DFT results

PBEsol on HSE06 geometries gives O_i-Mg_Zn in InGaZnO4 (P2/m) (Ga and Zn ordered in rows, charge +1, spin 1/2, about Cs symmetry, nucleus: In with 5 O at 2.07 to 2.20 Å, 2.59 Å from the atom with the most spin) (remark: the isotropic part lacks core polarization) an isotropic ¹¹⁵In hyperfine coupling a of -6.62 MHz and an axial ¹¹⁵In hyperfine coupling b (A∥ = a + 2b) of -0.39 MHz.